{"formula": "Ge3Sn", "sg": "P-4m2", "xc": "DFT (r2SCAN)", "elastic Debye temperature [K]": 310.1}
{"formula": "ordered AlP0.5As0.5", "sg": "#156", "xc": "DFT-PBEsol", "elastic Debye temperature [K]": 434.8}
{"formula": "Al3B2GaN6", "sg": "#1", "xc": "PET-MAD-S 1.6+D3(BJ) (machine-learned potential)", "elastic Debye temperature [K]": 1012}
{"formula": "LaO4Ta", "sg": "#4", "xc": "DFT-PBEsol", "elastic Debye temperature [K]": 391.4}
{"formula": "Re2Si", "sg": "#139", "xc": "DFT-PBEsol", "elastic Debye temperature [K]": 434.1}
{"formula": "ordered Si0.5Sn0.5", "sg": "#24", "xc": "PET-OMat-S (machine-learned potential)", "elastic Debye temperature [K]": 300.1}
{"formula": "AlAs5Ga5Sb", "sg": "#6", "xc": "PET-OMat-S (machine-learned potential)", "elastic Debye temperature [K]": 307.2}
{"formula": "HfHg2Se4", "sg": "#82", "xc": "RPBE", "elastic Debye temperature [K]": 123.5}